Simulation summary

DFT (r2SCAN) predicts that La<sub>Hf</sub>-H<sub>i</sub> in hafnium oxide (Pca2<sub>1</sub>) (charge -2, C1 symmetry, local vibrational mode: the highest of 3) has a harmonic wavenumber of 1483 cm-1 and a harmonic wavenumber (D in place of the defect's H) of 1061 cm-1. binary-encounter-Bethe (BEB) theory on Hartree-Fock orbitals with an ωB97M-V threshold gives gaseous FeF3 (name: iron trifluoride) (remark: not checked against measurements) a total electron-impact ionization cross section at 15 eV of 0.0432 Å² and a total electron-impact ionization cross section at 20 eV of 0.544 Å². rev-vdW-DF2 predicts that SiCl3N(C(CH3)(NCH3))(CH3) adsorbed on Ni/Si-terminated NiSi(010) (axes b < a < c) (remark: this method missed its lab check on binding energies; a lower, chelated state may have been missed) has a harmonic free energy of adsorption at 10 Pa (200 °C) of -0.08 eV, a harmonic free energy of adsorption at 10 Pa (300 °C) of 0.25 eV and a harmonic free energy of adsorption at 10 Pa (400 °C) of 0.58 eV. DD-PBE0 on HSE06 geometries gives Zr on La's site next to a vacancy of O in hexagonal La2O3 (P-3m1) (charge +2, spin 1/2, on the O site with 4 La at a mean 2.39 Å, about C3v symmetry, nucleus: La with 7 O at 2.35 to 2.93 Å, 3.82 Å from the atom with the most spin, mean of 6 alike) a net spin on the atom (in its Voronoi cell) of 0.002 electrons. harmonic transition-state theory on r²SCAN+rVV10//rev-vdW-DF2 gives the reaction cyclo[CH2CH2CH2CH2CH2CH2CH2CH2]* → cyclo[CH2CH2CH2CH2CH2CH2CH2CH]* + H* on Al/Cu-terminated θ-CuAl2(101) (remark: the same calculation in rev-vdW-DF2 missed its lab check on barriers) a log10 of the forward rate constant in s⁻¹ (200 °C) of -1.5, a log10 of the forward rate constant in s⁻¹ (300 °C) of 0.9, a log10 of the forward rate constant in s⁻¹ (400 °C) of 2.6, a log10 of the backward rate constant in s⁻¹ (300 °C, per site at unit coverages) of 0.0 and a log10 of the reaction probability per collision from the gas (300 °C) of -11.3. rev-vdW-DF2 predicts that the reaction RhCl3* → RhCl2* + Cl* on Rh(111) precovered with 23.8 B per nm² (1.01 nm² cell) (remark: this method missed its lab check on clean surfaces' barriers; the surface itself rearranges; the layer rearranges into a lower form than its reference; an adsorbed state may be short-lived; it may split as it lands; the layer has a lower arrangement that the search missed; the saddle has no imaginary mode on a rigid slab; counts from the reactant's rearranged layer; the saddle is mainly another motion than the bond's breaking) has an activation barrier from the adsorbed reactant of 0.02 eV. r²SCAN on HSE06 geometries predicts that Ge on Y's site next to interstitial H in cubic Y2O3 (Ia-3) (charge +1, spin 1/2, on the Y site with 6 O at a mean 2.28 Å, about C1 symmetry, nucleus: O with 1 Ge at 1.82 Å and 3 Y at 2.32 to 2.47 Å, 1.82 Å from the atom with the most spin) (remark: this charge is never the stable one; in a test radical the isotropic part was over 25% off the all-electron value) has an isotropic ¹⁷O hyperfine coupling a of -43.7 MHz and an axial ¹⁷O hyperfine coupling b (A∥ = a + 2b) of -14.3 MHz. rev-vdW-DF2 predicts that CO loss from adsorbed Ir(hfac)(CO)<sub>2</sub>, Ir(hfac)(CO)<sub>2</sub>* → Ir(hfac)(CO)* + CO*, on Ir(111) at an Al precoverage of 11.2 nm⁻² (1.61 nm² cell, hfac: hexafluoroacetylacetonate) (remark: this method missed its lab check on clean surfaces' barriers; the surface itself rearranges; the search may have missed a lower arrangement of the layer; it binds differently on the clean surface) has an energy of the transition state less that on the clean surface, both relative to the gas of -2.31 eV.